Simulation summary

formula	symmetry	system	measured	method	remark	calculated band-gap energy [eV]
Na5Sr2Bi3	I4/mmm	-	-	r2SCAN+rVV10	-	0.4
CdSn3Zn2O6	No. 99	-	-	rev-vdW-DF2	-	0.0
MgIn2HfO6	No. 164	+0.75% uniaxial strain along [11-20]	-	optB88-vdW	-	1.6
stannic sulfide	No. 122	-1.2% biaxial strain in the (001) plane	unstrained SnS2 (2H): band gap = 2.18 eV	HSE06@PBE	-	2.8
wurtzite gallium mononitride	No. 186	at 16 GPa	GaN (wurtzite, P63mc) at ambient pressure: band gap = 3.4 eV (at Γ)	DFT (LDA)	-	2.4
carborundum	No. 194	at 4 GPa	SiC (phase not stated) at ambient pressure: band gap = 2.3 eV (298 K, one of two polymorphs)	DFT-HSE06	-	0.7
Ta2MoVC4	No. 12	+2% biaxial strain in the (001) plane	-	RPBE	-	0.0
ordered ZnSe0.2Te0.8	No. 44	-	-	HSE06@PBE	-	1.9
NaLi5As2	P3m1	-	-	GW (G0W0 from PBE)	-	1.5
Ga3B3N5As	Cm	+1.6% uniaxial strain along [100]	-	HSE06@PBE	-	1.4
InGaTe2	I4/mcm	at 4 GPa, started as P4/ncc	-	DFT (LDA)	-	0.0
MgCdZn2O4	No. 1	P1 order with 60% unlike pairs	-	DFT-PBE	-	0.9
CdCuO2	No. 123	-	-	PBE+D3(BJ)	-	0.0
TaNbO5	P2/m	+2.25% shear strain between [001] and [010]	-	HSE06@PBE	doubtful: the cells may differ in a second way, such as a distortion that only some of them made, so their differences needn't come from the stated change	3.8
ScGa2AlN4	No. 156	at 8 GPa	-	GW (G0W0 from PBE)	-	3.8
Sr2CdSn3O9	No. 123	at 4.5 GPa	-	DFT-PBE	-	0.8